DFT results

Within TM, a MoHf2Si2(100) slab (space group P4/mbm) (film 13.2 angstroms in thickness) (remark: doubtful: it includes the strain energy of another functional's geometry) is found to have a surface energy of 2.99 J/m2.

Within DFT (LDA), a substitutional bismuth impurity at the selenium site in Zn3Se2Te (space group I-4m2) (1 out of 10) (remark: doubtful) is found to have a net spin moment of the cell of 0.325 μB and a largest spin moment on one atom of 0.142 μB.

Within DFT-HSE06, GaY3O (space group Cmcm) is found to have a volume of 21.2 Å³/atom.

Within DFT-HSE06, the (110) surface of NbCo2Cu (space group Fm-3m) (4.1 Å film) is found to have a density of states within about 0.2 eV of the Fermi level of 0.622 states/eV per atom.

Ru2CaC2 (space group I4/mmm) was studied in DFT-r2SCAN, where its formation energy equals 0.03 eV/atom.

Within DFT-HSE06, a neutral iridium-site vacancy (4-fold site) in In2Ir2Sr (space group P4/nmm) (30-atom host supercell) is found to have a density of states within about 0.4 eV of the Fermi level of 0.362 states/eV per atom.

Within DFT-HSE06, a BiAuO2(010) slab (space group P21/m) (film 10.9 angstroms in thickness) is found to have a calculated smallest direct gap of 2.746 eV.

Within BEEF-vdW, a neutral Co vacancy in FeCoSn4 (space group I422) (24-atom cell, from the pure elements) (remark: doubtful: it includes the strain energy of another functional's geometry) is found to have a formation energy of 0.38 eV.

an Al2GaPAs2(001) slab (space group Immm) (film 22.7 angstroms in thickness) was studied in PET-OMAD-S (machine-learned potential), where its surface energy equals 0.79 J/m2.

Within r²SCAN+rVV10+SOC, a neutral Ge-on-Rh antisite in Y3RhGe3 (space group P-1) (28-atom cell, from the pure elements) (remark: doubtful: it includes the strain energy of another functional's geometry) is found to have a formation energy of 1.54 eV.

The (110) surface of monoclinic V6C5 (space group C2/m) (4.2 Å film) was studied in DFT-PBEsol, where its work function equals 3.43 eV.

Within TM, a Sn4AgRh2(10-11) slab (space group R-3m) (film 10.9 angstroms in thickness) is found to have a work function of 4.34 eV.